{"formula": "3C-SiC (F-43m) with V on 6.25% of the Si sites (3.0×10²¹ cm⁻³)", "case": "periodic array of neutral dopants, at the undoped r2SCAN lattice, site symmetry -42m, no spin-orbit coupling", "xc": "TASK on r2SCAN geometries", "remark": "not checked against measurements; another form is close in energy, and other methods may prefer it", "V character of the CBM [%]": 14, "minority-minus-majority spin splitting of the conduction band minimum (CBM) [eV]": 0.075}